Calculated properties

Ni4CoSi10 in Immm was studied in PET-OMat-S (machine-learned potential), where its bulk modulus equals 144 GPa.

Nb2GaC MAX phase in P63/mmc was studied in PET-OMat-S (machine-learned potential), where its bulk modulus equals 174 GPa.

Within SevenNet-l3i5 (machine-learned potential), PbBiBa2S6 in C2/m is found to have a bulk modulus of 48 GPa.

As measured, SiC (phase not stated) has a bulk modulus of 226 GPa (ceramic, ultrasonic pulse-echo). 2H-SiC was studied in PET-OMat-S (machine-learned potential), where its bulk modulus equals 209 GPa.

AlRhMnTa in F-43m was studied in PET-OMat-S (machine-learned potential), where its bulk modulus equals 210 GPa.

Within PBE, Co6CdGe6 in P6/mmm is found to have a bulk modulus of 156 GPa.

CSi7 in P-43m was studied in PBE, where its bulk modulus equals 104 GPa.

Within PBEsol, TiHfPb2O6 in P4mm is found to have a bulk modulus of 130 GPa.